Calculated properties

Calculations on the reaction TiCl3* → TiCl2* + Cl* (further dissociation; following TiCl4 → TiCl3* + Cl*; the grafted Ti is bonded to two O of the surface) on bare monoclinic ZrO₂(1̄11) (1.33 nm² surface cell) with r2SCAN+rVV10 yield a TS bond length of the Ti–Cl bond that is cleaved of 2.51 Å and a lower-bound estimate of the transition structure's imaginary frequency of 38 1/cm.